Simulation summary

r2SCAN+rVV10 gives Cd1 Hg1 S2(01-18) surface in R3m, no. 160 (outermost layer Cd1 Hg1 S2, subsurface Cd1 Hg1 S2, from the bulk band edges) an electron affinity χ of 5.45 eV.